Computed values

- Al3AsSb2 [P-4m2], neutral Sb vacancy (site 3 of 3), 24-atom cell, from the pure elements: MACE-MPA-0 (machine-learned potential) E_f 2.98 eV
- Sn2S2TeSe [P3m1], neutral Sn vacancy (site 4 of 4), relative to the pure elements, supercell of 36 atoms: PBE+D3(BJ) E_f 1.14 eV
- NbMoSe4 [P-6m2], neutral Se vacancy (next to 3 Nb), 24-atom cell, from the pure elements: SevenNet-l3i5 (machine-learned potential) (remark: doubtful: it includes the strain energy of another functional's geometry) E_f 1.76 eV
- Ba3Ca [P63/mmc], neutral C interstitial, 24-atom cell, Ca-rich: PET-OMat-S (machine-learned potential) E_f 1.22 eV
- GeSb2STe3, neutral Sb vacancy (site 1 of 2) in a sheet, 28-atom cell, from the pure elements: DFT (PBEsol) E_f 0.98 eV
- monoclinic ZrO2 [P21/c], neutral Zr vacancy, 24-atom cell, Zr-rich: MS2 (remark: doubtful: it includes the strain energy of another functional's geometry) E_f 16.20 eV
- TiMoN2 [P-3m1], neutral Mo-on-Ti antisite, 36-atom cell, from the pure elements: DFT (PBEsol) E_f 1.77 eV
- B3NP2 [Imm2], neutral P-on-B antisite defect (next to 2 N), relative to the pure elements, supercell of 30 atoms: r2SCAN meta-GGA E_f 2.06 eV